We ran r2SCAN on tetragonal RuSbO4 [I4_1md] (absolute temperature 600 K) and found that its median free path (heat carriers) is 45 nm, its median speed (heat carriers) is 3.8 km/s and its median lifetime (heat carriers) is 10 ps.